{"formula": "bcc rubidium", "xc": "r2SCAN", "density of states at the Fermi level [per eV per atom]": 0.84}